Calculated properties

Compound; Space group; Functional; Calculated Eg^dir [eV]
orthorhombic cesium copper niobium sulfide (CsCu2NbS4); Ama2; GGA-PBE; 1.88